Calculated properties

When hexagonal BaAl2Ga2O7 (P63/m) (pressurized to 3 GPa) is calculated with r²SCAN, the volume is 12 Å3/atom.
We ran GGA-PBEsol on trigonal Ge3Si2C (P3m1) (pressurized to 2 GPa) and found that its volume is 18 Å3/atom.
We ran r²SCAN on NiPtCuAl3 (Pmm2) and found that its volume is 16 Å3/atom.
We ran r²SCAN on trigonal Sn6SiC (P3m1) and found that its volume is 28 Å3/atom.